Computed values

According to HSE06, an N vacancy with added H near the Si₃N₄/Si(001) interface (depth in a-Si₃N₄ = 0.3 Å, relative to interface 1) (remark: one site in one model; the defect moves or rebonds away from this site; the passivant doesn't stay bonded at the defect; includes a wider rearrangement of the stack; not checked against measurements) has a H dissociation energy to an interstitial site 4.3 Å into a-Si₃N₄, EF at the Si VBM (positive if bound) of -0.50 eV and a H passivation (binding) energy vs. interstitial H at 4.3 Å depth in amorphous Si₃N₄, EF − EV = Eg/2 in Si, positive if bound of -0.50 eV.